First-principles data

- MoNbS8W2 in No. 25: DFT-r2SCAN share of sunlight that a flat surface absorbs 68 %, plasmonic quality −ε1/ε2 at 633 nm 0.00, reflectance at 633 nm 33 %, transmittance of daylight through a film 10 nm thick 48 %
- B6LuMg2 in No. 191: DFT-r2SCAN share of sunlight that a flat surface absorbs 52 %, plasmonic quality −ε1/ε2 at 633 nm 0.00, reflectance at 633 nm 46 %
- BaRhSn3 in No. 107: DFT-r2SCAN share of sunlight that a flat surface absorbs 41 %, plasmonic quality −ε1/ε2 at 633 nm 0.00, reflectance at 633 nm 48 %, transmittance of daylight through a film 10 nm thick 29 %, contrast of the reflectance between polarisations at 633 nm 3 points, mean ε2 of the transitions between bands from 800 to 2500 nm 40.0
- Li3Sn in No. 166: DFT-r2SCAN share of sunlight that a flat surface absorbs 51 %, plasmonic quality −ε1/ε2 at 800 nm 0.00, reflectance at 800 nm 26 %, transmittance of daylight through a film 10 nm thick 40 %, contrast of the reflectance between polarisations at 800 nm 22 points, ratio of the second-greatest to the greatest of the three principal plasma energies 0.79
- Au3GeSr in No. 129: DFT-r2SCAN share of sunlight that a flat surface absorbs 38 %, plasmonic quality −ε1/ε2 at 300 nm 0.28, reflectance at 300 nm 40 %, transmittance of daylight through a film 10 nm thick 30 %
- NiZnSb in F-43m: DFT-r2SCAN share of sunlight that a flat surface absorbs 39 %, plasmonic quality −ε1/ε2 at 300 nm 0.00, reflectance at 300 nm 41 %, transmittance of daylight through a film 10 nm thick 30 %
- YBC in Cmcm: r2SCAN+rVV10 share of sunlight that a flat surface absorbs 53 %, plasmonic quality −ε1/ε2 at 633 nm 0.00, reflectance at 633 nm 45 %, transmittance of daylight through a film 10 nm thick 37 %, contrast of the reflectance between polarisations at 633 nm 20 points, mean ε2 of the transitions between bands from 800 to 2500 nm 14.9
- NaPdSn in Pnma: DFT-r2SCAN share of sunlight that a flat surface absorbs 34 %, plasmonic quality −ε1/ε2 at 633 nm 0.95, reflectance at 633 nm 68 %, transmittance of daylight through a film 10 nm thick 37 %
- NiTe4Y in No. 129: r2SCAN+rVV10 share of sunlight that a flat surface absorbs 44 %, plasmonic quality −ε1/ε2 at 633 nm 0.45, reflectance at 633 nm 51 %
- MoNiP in No. 189: DFT-r2SCAN share of sunlight that a flat surface absorbs 46 %, plasmonic quality −ε1/ε2 at 633 nm 0.00, reflectance at 633 nm 49 %, contrast of the reflectance between polarisations at 633 nm 0 points, ratio of the second-greatest to the greatest of the three principal plasma energies 0.97, transmittance of daylight through a film 10 nm thick 22 %
- Al16Ir7Li6 in No. 225: DFT-r2SCAN share of sunlight that a flat surface absorbs 41 %, plasmonic quality −ε1/ε2 at 633 nm 0.67, reflectance at 633 nm 58 %, transmittance of daylight through a film 10 nm thick 51 %, contrast of the reflectance between polarisations at 633 nm 0 points, ratio of the second-greatest to the greatest of the three principal plasma energies 1
- Ca2GaGeN2 in No. 99: r2SCAN+rVV10 share of sunlight that a flat surface absorbs 46 %, share of daylight that a film 20 nm thick passes 47 %
- B4CaMg5 in No. 187: DFT-r2SCAN share of sunlight that a flat surface absorbs 25 %, plasmonic quality −ε1/ε2 at 633 nm 0.35, reflectance at 633 nm 73 %, transmittance of daylight through a film 10 nm thick 22 %, contrast of the reflectance between polarisations at 633 nm 23 points
- Cu3KP4Sc2 in No. 156: r2SCAN+rVV10 share of sunlight that a flat surface absorbs 56 %, plasmonic quality −ε1/ε2 at 1550 nm 0.39, reflectance at 1550 nm 67 %, contrast of the reflectance between polarisations at 1550 nm 25 points
- blue gold (AuIn2): DFT-r2SCAN share of sunlight that a flat surface absorbs 24 %, plasmonic quality −ε1/ε2 at 633 nm 0.08, reflectance at 633 nm 63 %, transmittance of daylight through a film 10 nm thick 11 %
- MoNiP2 in No. 194: DFT-r2SCAN share of sunlight that a flat surface absorbs 49 %, plasmonic quality −ε1/ε2 at 633 nm 0.00, reflectance at 633 nm 49 %, transmittance of daylight through a film 10 nm thick 22 %, contrast of the reflectance between polarisations at 633 nm 4 points, ratio of the second-greatest to the greatest of the three principal plasma energies 0.96
- CuGeZr in No. 62: DFT-r2SCAN share of sunlight that a flat surface absorbs 49 %, plasmonic quality −ε1/ε2 at 300 nm 0.00, reflectance at 300 nm 43 %, transmittance of daylight through a film 10 nm thick 24 %, contrast of the reflectance between polarisations at 300 nm 2 points, ratio of the second-greatest to the greatest of the three principal plasma energies 0.77
- In8MgSr in No. 83: DFT-r2SCAN share of sunlight that a flat surface absorbs 17 %, plasmonic quality −ε1/ε2 at 633 nm 1.44, reflectance at 633 nm 83 %, transmittance of daylight through a film 10 nm thick 16 %
- CdInLi in No. 51: DFT-r2SCAN share of sunlight that a flat surface absorbs 29 %, plasmonic quality −ε1/ε2 at 250 nm 2.41, reflectance at 250 nm 76 %, transmittance of daylight through a film 10 nm thick 14 %, contrast of the reflectance between polarisations at 250 nm 5 points
- Al2PdRu in No. 225: DFT-r2SCAN share of sunlight that a flat surface absorbs 45 %, plasmonic quality −ε1/ε2 at 633 nm 0.15, reflectance at 633 nm 52 %, transmittance of daylight through a film 10 nm thick 35 %, contrast of the reflectance between polarisations at 633 nm 0 points, mean ε2 of the transitions between bands from 800 to 2500 nm 25.7
- AuCaGa in No. 62: DFT-r2SCAN share of sunlight that a flat surface absorbs 40 %, plasmonic quality −ε1/ε2 at 633 nm 0.00, reflectance at 633 nm 49 %, transmittance of daylight through a film 10 nm thick 26 %, contrast of the reflectance between polarisations at 633 nm 10 points, ratio of the second-greatest to the greatest of the three principal plasma energies 0.96
- lutetium monotelluride in No. 194: r2SCAN+rVV10 share of sunlight that a flat surface absorbs 55 %, plasmonic quality −ε1/ε2 at 633 nm 0.28, reflectance at 633 nm 50 %, transmittance of daylight through a film 10 nm thick 53 %, contrast of the reflectance between polarisations at 633 nm 7 points
- Cu4MgSc in No. 216: DFT-r2SCAN share of sunlight that a flat surface absorbs 31 %, plasmonic quality −ε1/ε2 at 633 nm 0.60, reflectance at 633 nm 65 %, transmittance of daylight through a film 10 nm thick 29 %, contrast of the reflectance between polarisations at 633 nm 0 points, mean ε2 of the transitions between bands from 800 to 2500 nm 51.9
- Bi3Sb3Sr2 in No. 99: r2SCAN+rVV10 share of sunlight that a flat surface absorbs 21 %, plasmonic quality −ε1/ε2 at 532 nm 1.34, reflectance at 532 nm 76 %, transmittance of daylight through a film 10 nm thick 24 %, contrast of the reflectance between polarisations at 532 nm 1 points